Computed values

tetragonal Hf4Pd2Ag3Au3 (space group I4mm) by DFT-PBEsol => density of states within about 0.4 eV of the Fermi energy 0.376 states/eV per atom, mixing enthalpy with respect to P4mm Hf2PdAu3 and P4mm Hf2PdAg3 -3.443 meV atom⁻¹
rhombohedral ordered Hf0.5Ti0.5N (space group R3m), Hf_Ti^{0} defect, 28-atom supercell by r²SCAN+SOC => density of states within about 0.4 eV of the Fermi energy 0.352 states/eV per atom
hexagonal ordered LaNiAs0.5P0.5 (space group P-6m2) by PET-OMat-S (machine-learned potential) => C44 44.40 GPa, polycrystalline Poisson's ratio ν (Hill average) 0.317, longitudinal acoustic velocity (polycrystalline average) 4.747 km/s, polycrystalline shear wave velocity 2.459 km/s, ΘD (elastic) 302.4 K
CaVB4 (space group P6/mmm), neutral Ca vacancy, 24-atom cell by SOGGA => density of states within about 0.4 eV of the Fermi energy 0.272 states/eV per atom
(100)-oriented tetragonal SrPtGe3 surface (space group I4mm), slab thickness = 4.5 Å by rVV10 (remark: doubtful: it includes the strain energy of another functional's geometry) => surface energy γ 0.74 J/m^2
monoclinic K2HgSeTe (space group P21/m), Sb_Se defect, site fraction 1/6 by DFT-HSE06 => lattice constant a 8.604 Å, cell parameter along the b axis 4.532 Å, c 10.61 Å, avg. dopant–NN distance 2.649 Å, ΔV/V (per-atom volumes) 1.858 %
tetragonal ordered GaP0.5As0.5 (space group P-4m2), Ga_As^{0} defect, 32-atom supercell, referenced to the pure elements by DFT (LDA) (remark: doubtful: it includes the strain energy of another functional's geometry) => defect formation energy 1.82 eV
Pd2Cu3Ga8 (space group Cmmm), (010) surface, 6.1 Å film by DFT-HSE06 (remark: doubtful: it includes the strain energy of another functional's geometry) => surface energy γ 1.20 J/m^2
trigonal ordered Ga0.5Al0.5Te0.125Se0.375S0.5 (space group P3m1) by rev-vdW-DF2 => formation enthalpy -0.73 eV/atom
orthorhombic ordered Ge0.125Si0.875 (space group Pmn21), P_Ge defect, site fraction 1/4 by DFT-HSE06 (remark: doubtful) => substitution energy 0.44 eV
orthorhombic Bi2InSbTe6 (space group Imm2) by DFT-PBEsol => average volume per atom 31.5 Å³ per atom
monoclinic Ag4Hg2Sn2SOTe6 (space group Cm) by SevenNet-0 (machine-learned potential) => ΘD (elastic) 88.67 K